Calculated properties

[WC] Ca4Cl5F3 (Pm, no. 6) (remark: doubtful: the cell and its end members may not have kept one structure): E_mix (ref. CaF2 and CaCl2, both Pnma) = 48.99 meV atom⁻¹